Calculated properties

With rev-vdW-DF2, we obtain for an ordered monolayer of the alkene C13H24 (Si-H* + R-CH=CH2 → Si-CH2CH2R*, R = undec-10-enyl) on Si(100)-(2×1), with one H on each dimer atom (3.38 molecules per nm², 2 per cell) a number of gauche defects in the chains of 0 per cell, a mean count of surface attachment bonds of 1 per molecule and a mean bond length between adsorbate C and surface Si of 1.92 angstrom.
Calculations on an ordered monolayer of the thiol C4H10S (R-SH → RS* + ½ H2, R = butyl) on pristine TiN(100) (3.2 molecules per nm², 2 per cell) with rev-vdW-DF2 yield a number of gauche defects in the chains of 0 per cell, a mean count of surface attachment bonds of 2 per molecule and a mean bond length between adsorbate S and surface Ti of 2.63 angstrom.
Calculations on an ordered monolayer of the thiol C11H22S (R-SH → RS* + H*, R = undec-10-enyl, H* on a surface anion) on pristine (-111) facet of monoclinic-phase HfO2 (4.58 molecules per nm², 2 per cell) with rev-vdW-DF2 (remark: protons moved, so the layer isn't quite the equation's product) yield a number of gauche defects in the chains of 0 per cell, a mean count of surface attachment bonds of 1 per molecule and a mean bond length between adsorbate S and surface Hf of 2.75 angstrom.
Calculations on an ordered monolayer of the phosphonic acid C12H27O3P (R-PO(OH)2 → RPO3H* + ½ H2, R = dodecyl) on bare Ag(111) (3.97 molecules per nm², 2 per cell) with rev-vdW-DF2 yield a number of gauche defects in the chains of 0 per cell, a mean count of surface attachment bonds of 3 per molecule and a mean bond length between adsorbate O and surface Ag of 2.41 angstrom.
Calculations on an ordered monolayer of the carboxylic acid C12H24O3 (R-COOH → RCOO* + ½ H2, R = 11-hydroxyundecyl) on clean W(110) single-crystal surface (3.54 molecules per nm², 1 per cell) with rev-vdW-DF2 (remark: a carboxylate has bent over, and binds through its carbon too) yield a number of gauche defects in the chains of 0 per cell, a mean count of surface attachment bonds of 6 per molecule, a mean bond length between adsorbate O and surface W of 2.19 angstrom and a mean bond length between adsorbate C and surface W of 2.44 angstrom.
Calculations on an ordered monolayer of the carboxylic acid C12H24O2 (R-COOH → RCOO* + ½ H2, R = undecyl) on clean Ru(0001) single-crystal surface (4.54 molecules per nm², 2 per cell) with rev-vdW-DF2 yield a number of gauche defects in the chains of 0 per cell, a mean count of surface attachment bonds of 2 per molecule and a mean bond length between adsorbate O and surface Ru of 2.09 angstrom.
With rev-vdW-DF2, we obtain for an ordered monolayer of the amine C18H39N (R-NH2 → RNH2*, R = octadecyl) on clean anatase TiO2(101) surface (5.17 molecules per nm², 2 per cell) a number of gauche defects in the chains of 0 per cell, a mean count of surface attachment bonds of 1 per molecule and a mean bond length between adsorbate N and surface Ti of 2.33 angstrom.
With rev-vdW-DF2, we obtain for an ordered monolayer of the thiol C11H25NS (R-SH → RS* + H*, R = 11-aminoundecyl, H* on a surface anion) on bare Cu2O(111) (4.84 molecules per nm², 3 per cell) (remark: a non-stoichiometric surface may be more stable; the molecules pull a cation off the surface, and may etch it) a number of gauche defects in the chains of 0 per cell, a mean count of surface attachment bonds of 2 per molecule and a mean bond length between adsorbate S and surface Cu of 2.16 angstrom.
With rev-vdW-DF2, we obtain for an ordered monolayer of the aminosilane C22H49NSi (O-H* + R-SiMe2(NMe2) → O-SiMe2R* + HNMe2, R = octadecyl) on α-Al2O3(0001) hydroxylated to 15.3 bridge-bonded OH per nm² (2.04 molecules per nm², 2 per cell) a number of gauche defects in the chains of 0 per cell, a mean count of surface attachment bonds of 1 per molecule and a mean bond length between adsorbate Si and surface O of 1.68 angstrom.
With rev-vdW-DF2, we obtain for an ordered monolayer of the aminosilane C16H34F3NSi (O-H* + R-SiMe2(NMe2) → O-SiMe2R* + HNMe2, R = 12,12,12-trifluorododecyl) on hydroxylated α-quartz SiO2(0001) (9.7 geminal silanols/nm²) (1.95 molecules per nm², 2 per cell) a number of gauche defects in the chains of 0 per cell, a mean count of surface attachment bonds of 1 per molecule and a mean bond length between adsorbate Si and surface O of 1.71 angstrom.
With rev-vdW-DF2, we obtain for an ordered monolayer of the thiol C11H24S (R-SH → RS* + ½ H2, R = undecyl) on clean Cu(100) single-crystal surface (4.51 molecules per nm², 2 per cell) (remark: without the metal adatoms that real thiolates bind) a number of gauche defects in the chains of 0 per cell, a mean count of surface attachment bonds of 4 per molecule and a mean bond length between adsorbate S and surface Cu of 2.35 angstrom.
With rev-vdW-DF2, we obtain for an ordered monolayer of the phosphonic acid C10H6F17O3P (R-PO(OH)2 → RPO3H* + ½ H2, R = 1H,1H,2H,2H-perfluorodecyl) on clean Au(111) single-crystal surface (3.43 molecules per nm², 1 per cell) (remark: without the herringbone reconstruction) a number of gauche defects in the chains of 0 per cell, a mean count of surface attachment bonds of 2 per molecule and a mean bond length between adsorbate O and surface Au of 2.31 angstrom.